Simulation summary

r2SCAN gives monoclinic CuGaTeSe (Cc) an enthalpy of formation of -0.45 eV atom⁻¹.